At the HSE06 level, BiLaRb₂S₄ in P2/m, #10 (at 1 GPa) shows a longest center-to-vertex distance in the Bi coordination polyhedron of 2.855 Å and a dilatation ΔV/V of -2.325 %.
According to r²SCAN, BiTi₂Sb₃ in Fmm2, #42 (+1% biaxial strain in the (001) plane) has a longest center-to-vertex distance in the Bi coordination polyhedron of 2.997 Å and an out-of-plane strain normal to (001) of -0.615 %.